Calculated properties

r2SCAN predicts that Mg3MoN4 [I-43m, no. 217] has a magnetization M of 0.0 Bohr magnetons per atom. r2SCAN gives LaCBr [C2/m] a magnetization M of 0.0 Bohr magnetons per atom. PBEsol predicts that CoLiSe4Ta [R3m, no. 160] has a magnetization M of 0.0 Bohr magnetons per atom. r2SCAN predicts that BaCuFTe [P4/nmm, no. 129] has a magnetization M of 0.0 Bohr magnetons per atom. r²SCAN+rVV10 gives BaZnO2 (barium zincate) [P3121, no. 152] a magnetization M of 0.0 Bohr magnetons per atom. r2SCAN gives CuH4Na2 [I4/mmm, no. 139] a magnetization M of 0.0 Bohr magnetons per atom. r2SCAN gives Cl6Cs2ScTl [Fm-3m, no. 225] a magnetization M of 0.0 Bohr magnetons per atom. r2SCAN predicts that BaF2O2Ti [Cc, no. 9] has a magnetization M of 0.0 Bohr magnetons per atom. r²SCAN+rVV10 gives CeKO6RbTe [R3, no. 146] a magnetization M of 0.0 Bohr magnetons per atom. r2SCAN gives GaO2Rb [Cmce, no. 64] a magnetization M of 0.0 Bohr magnetons per atom. r2SCAN predicts that Ga2O3 (gallium(III) oxide) [Pmn21, no. 31] has a magnetization M of 0.0 Bohr magnetons per atom. PBEsol predicts that Cu3LiS8 [R-3, no. 148] has a magnetization M of 0.0 Bohr magnetons per atom. r2SCAN gives O2ScTl [Pmmn, no. 59] a magnetization M of 0.0 Bohr magnetons per atom. r2SCAN predicts that BaHCl [P4/nmm] has a magnetization M of 0.0 Bohr magnetons per atom. r2SCAN predicts that zinc-blende magnesium selenide [F-43m, no. 216] has a magnetization M of 0.0 Bohr magnetons per atom. r2SCAN gives Pd5InAs [P4/mmm] a magnetization M of 0.0 Bohr magnetons per atom.